Calculated properties

r2SCAN gives Al6 Cu5 Zr3 (Pmmn, #59) a closest Cu–Al contact distance of 2.43 Å, a nearest-neighbour spacing d(Cu–Cu) of 2.56 Å, a closest Zr–Al contact distance of 2.86 Å and a closest Zr–Cu contact distance of 2.87 Å. r²SCAN+rVV10 predicts that PaO2Cl (Cmcm) has a m_e* of 16.00 m_0.